Simulation summary

compound; space group; system; theory; result
InBNSb; P3m1; under -1.2% of biaxial strain in the (0001) plane (on the ordered crystal's own axes); PBEsol; density of states within about 0.4 eV of the Fermi level 0.154 states/eV per atom
AlB2-type YB2; P6/mmm; -; LDA; density of states within about 0.4 eV of the Fermi level 0.350 states/eV per atom
anhydrite (CaSO4); No. 63; (100) face, t_film = 7.0 Å; HSE06@PBE; calculated band gap 7.47 eV
monoclinic Bi3SbSe2Te4; No. 8; (010) face, t_film = 4.3 Å; PBEsol; surface energy 0.31 J/m2
trigonal Si2CGe; No. 156; (11-20) face, t_film = 7.0 Å; rev-vdW-DF2; electron affinity 4.56 eV
hexagonal CsCdBr3; -; (10-10) face, t_film = 20.5 Å; PBE; ionization potential 5.84 eV
WC-type WN; -; -; r2SCAN; "density of states within about 0.2 eV of the Fermi level 0.502 states/eV per atom; mean Fermi velocity 7.198 10⁵ m/s"
hexagonal ZrTiN2; No. 187; (11-20) face, t_film = 7.6 Å; r2SCAN; "mean distance to the nearest neighbour 2.074 Å; distance between the film's outermost nuclei 6.234 Å; shortest distance between two atoms 1.970 Å"